Simulation summary

DFT (PBEsol) predicts that TaRhNi in P6$_3$/mmc (remark: without LO-TO splitting) has a highest zone-center phonon of 274 cm-1.